Calculated properties

Q: What does a mean-field microkinetic model on r2SCAN+rVV10//rev-vdW-DF2 (worse than guessing on published processes) give for thermal ALD of Cu on Cu(111) from [Cu(iPr-amd)]2, then O2, then H2 (doses: 10 Pa for 2 s then 100 Pa for 10 s then 100 Pa for 10 s, with 5 s purges, iPr-amd: N,N'-diisopropylacetamidinate) (remark: this model missed its lab check; the precursor already loosens a ligand as it lands; the model has no sink for the precursor's carbon, so any that stays limits growth; saturation is unsure, as dense layers rebuild the surface; unlimited, CVD-like growth from an endless supply of gas)?
A: The net growth per cycle (GPC) of Cu at 200 °C is 290 atoms/nm².

Q: What does r2SCAN+rVV10 give for rhodium cluster (6 atoms) on SiO2 (α-cristobalite, (101) surface, 4.9 NH2 per nm²) (lowest-energy structure found, unreacted with the surface) (remark: this method missed its lab check; may include a change of the surface itself; the surface is metastable, as it has a lower form)?
A: The E_b/n relative to isolated adatoms (positive = attractive) is 1.08 eV, the E_(N−1) + E_1 − E_N (adsorbed clusters and isolated adatom) is 1.85 eV, the excess energy per atom relative to the bulk metal is 2.48 eV and the cohesive energy per atom of the adsorbed cluster, including its bonding to the surface, vs. free atoms (positive = bound) is 3.31 eV.

Q: What does HSE06 (partly with r2SCAN force constants) + T-matrix and Boltzmann transport give for Gd on In's site in zinc-blende InAs [F-43m] (neutral, 1e20 defects/cm³) (remark: the same calculation in r2SCAN missed its lab check)?
A: The average rate of phonon scattering by defects at 0.5 THz is 0.27 ns⁻¹, the average rate of phonon scattering by defects at 1 THz is 12 ns⁻¹, the average rate of phonon scattering by defects at 1.5 THz is 80 ns⁻¹ and the average rate of phonon scattering by defects at 2 THz is 30 ns⁻¹.

Q: What does r2SCAN with a full core hole give for an O atom (neighbours Ga at 1.86 Å (which has 5 O), Zn at 1.93 Å (4 O), Zn at 1.95 Å (5 O); 3.22 Å from the defect) at an O vacancy (charge +2; the missing O was bonded to 1 Ga and 3 Zn; nearest metals Ga at 2.5 Å, Zn at 2.6 Å, Zn at 2.7 Å, Zn at 2.8 Å and Ga at 3.6 Å) in amorphous Ga-Zn oxide (Ga:Zn = 1:1) (1 eV broadening, energy scale calibrated to ZnO's measured peak) (remark: such values missed their lab check; a learned potential made the glass; includes a lasting rearrangement of the glass)?
A: The photon energy at which the O K-edge absorption cross section first reaches 0.25 Mb is 532.00 eV, the E_centroid (O K-edge XAS, 528–548 eV) is 538.61 eV, the O K-edge XANES peak energy (peak 1 of 3) is 534.1 eV, the O K-edge absorption peak energy (2nd of 3 peaks) is 537.0 eV and the oxygen K-edge NEXAFS peak position (3rd peak out of 3) is 544.2 eV.